GaY₂BP₄ in Pm, monoclinic, on the lattice of GaIn2BP4
functional: r2SCAN
⟨d_NN⟩: 2.244 Å
average distance from the Y site to its 4 nearest neighbors: 2.721 Å

HfMoTi₂N₄ in Pmmm, orthorhombic
functional: PBEsol
wavenumber of the lowest-lying optical phonon at the Brillouin zone centre (negative if imaginary): -163.5 cm⁻¹

beta-Ga2O3 in C2/m
functional: PET-OMAD-S (machine-learned potential)
average κ_L at 300 K: 14.94 W m⁻¹ K⁻¹
average lattice thermal conductivity of the isotopically pure crystal at 300 K: 15.08 W m⁻¹ K⁻¹
experiment: thermal conductivity 21 W/(m K) (β)

Mg₂ScWS₃O₃ in P1, triclinic
functional: PET-OMAD-S (machine-learned potential)
modulus of rigidity (Hill average): 37.55 GPa
Young's modulus (Voigt–Reuss–Hill average): 99.42 GPa
highest Γ-point phonon frequency of the simulation cell: 867.0 cm⁻¹
ΔE_mix vs. R3 Mg₂ScWO₆ and R3 Mg₂ScWS₆: 73.27 meV per atom
Poisson's ratio (Hill): 0.324
longitudinal acoustic velocity (polycrystalline average): 5.656 km/s

Fe₃PtMn₂ in Cmmm, orthorhombic, on the lattice of Fe3PtPd2
functional: optB88-vdW
D(E) averaged from about 0.2 eV below to about 0.2 eV above E_F: 1.429 states/eV per atom
spin polarization around the Fermi energy: -10.64 %
maximum spin magnetic moment on a single atom: 3.035 μB

D022 VAl₃
functional: HSE06
volume per atom: 14 Å^3/atom

YScAuAg in P4mm, tetragonal
functional: HSE06
calculated bandgap energy: 0.0 eV

AgMnInTe₃ in P1, triclinic, +1.5% biaxial strain in the (100) plane
functional: WC
maximum spin magnetic moment on a single atom: 4.191 μB